Computed values

1. cubic Li2S(110)/monoclinic Cu2GeSe3(010): r2SCAN+rVV10 with HSE06 band edges valence band step from Cu2GeSe3 to Li2S -2.42 eV, conduction band step from Cu2GeSe3 to Li2S 1.42 eV
2. Zr2In5ZnO12 in R3, No. 146: r2SCAN meta-GGA mass density 6.62 g/cm3, atomisation energy per atom 5.18 eV per atom, electronic DOS g(EF) 0.081 per eV per atom
3. Mg2HfN2 in P-3m1: r2SCAN+rVV10 DFT (r2SCAN+rVV10) work of adhesion to the magnesium (0001) surface 1.79 J/m², interface energy with Mg(0001) (r2SCAN+rVV10) 0.11 J/m², wetting ratio Wad/2γ with Mg(0001) (r²SCAN+rVV10) 1.26
4. cubic BaF2(111)/tetragonal CuAlS2(110), coincidence cell 2: r2SCAN+rVV10 with HSE06 band edges valence band step from CuAlS2 to BaF2 -4.51 eV, conduction band step from CuAlS2 to BaF2 1.19 eV
5. P42/mnm RuO2(110) on I41/amd ZrSiO4(100): r2SCAN+rVV10 shortest interfacial contact distance 2.18 Å, interface dipole -0.284 eV
6. R-3 ZnPdF6(0001) on R-3c InF3(0001): r2SCAN+rVV10 with HSE06 band edges valence band step from InF3 to ZnPdF6 0.480 eV, conduction band step from InF3 to ZnPdF6 -2.06 eV
7. trigonal MgBr2(0001)/PuBr3-type DyCl3(021): r2SCAN+rVV10 with HSE06 band edges (remark: 4f levels left out) valence band step from DyCl3 to MgBr2 0.673 eV, conduction band step from DyCl3 to MgBr2 1.35 eV
8. Fm-3m SrF2(110) on R-3m CuCrO2(01-12): r2SCAN+rVV10 interfacial work of separation 0.706 J/m², shortest interfacial contact distance 2.07 Å, interface dipole -1.30 eV
9. trigonal Co2AlSi2(11-20)/rock-salt MgO(100) Schottky contact, coincidence cell 2: r2SCAN+rVV10 with HSE06 band edges (remark: this method failed a lab check: a barrier's change between two metals on one substrate) Schottky barrier Φn 3.93 eV, Schottky barrier Φp 2.76 eV
10. Hg4Al2GeTe5Br8 in I-4: r2SCAN+rVV10 E_f -0.6 eV per atom
11. rock-salt NaI(100)/chalcopyrite AgAlTe2(110): r2SCAN+rVV10 with HSE06 band edges valence band step from AgAlTe2 to NaI -1.58 eV, conduction band step from AgAlTe2 to NaI 0.928 eV
12. Pm-3m KMgF3(100) on R-3m LiCoO2(10-14): r2SCAN+rVV10 with HSE06 band edges valence band step from LiCoO2 to KMgF3 -3.72 eV, conduction band step from LiCoO2 to KMgF3 1.82 eV